* LaAu4In3 in P4/mmm: HSE06 electronic density of states near the Fermi level (within about 0.2 eV) 0.400 states/eV per atom
* tetragonal tungsten monoboride, uniaxial strain ε = +3% along [100]: r2SCAN electronic density of states near the Fermi level (within about 0.2 eV) 0.286 states/eV per atom, strain energy per atom 11.98 meV/atom, uniaxial stress (+ tensile, − compressive) 12.30 GPa
* Sc4PtNi2Al in R-3m, -1.5% biaxial strain in the (0001) plane: HSE12s electronic density of states near the Fermi level (within about 0.2 eV) 0.493 states/eV per atom, strain energy per atom 4.740 meV/atom, mean in-plane stress (negative in compression) -2.941 GPa
* NbSn2S2Se4 in C2/m: rev-vdW-DF2 electronic density of states near the Fermi level (within about 0.2 eV) 0.295 states/eV per atom
* Zr2Ta2NbCo in C2/m, uniaxial strain ε = +2% along [001]: LDA electronic density of states near the Fermi level (within about 0.2 eV) 0.814 states/eV per atom
* W2Pt3 in I4/mmm, at the lattice parameters of V2Pt3: PBEsol electronic density of states near the Fermi level (within about 0.2 eV) 0.765 states/eV per atom
* lanthanum diphosphide (LaP2) in Fm-3m: PBEsol electronic density of states near the Fermi level (within about 0.2 eV) 0.985 states/eV per atom, ⟨v_F⟩ 5.544 10⁵ m/s
* Mg2Sc6O in Fm-3m, -3% (110) biaxial strain: rev-vdW-DF2 electronic density of states near the Fermi level (within about 0.2 eV) 1.072 states/eV per atom
* VCu3 in P4/mmm: WC electronic density of states near the Fermi level (within about 0.2 eV) 0.742 states/eV per atom, ⟨v_F⟩ 3.638 10⁵ m/s
* tetragonal dimolybdenum nitride: vdW-DF-cx electronic density of states near the Fermi level (within about 0.2 eV) 0.707 states/eV per atom
* Hf2Mg2C in R-3m, at the lattice parameters of Hf2In2C: HSE06 electronic density of states near the Fermi level (within about 0.2 eV) 0.343 states/eV per atom
* Sr3PtIn3Sn2 in P-62m, uniaxial strain ε = +1% along [0001]: r2SCAN electronic density of states near the Fermi level (within about 0.2 eV) 0.371 states/eV per atom